DFT results

Task: estimate the r²SCAN result for Rb4NaCd3F12 (Im-3m).
Answer: Cd-4d N(EF) per eV per Cd atom 0.46 and F-2p N(EF) per eV per F atom 0.40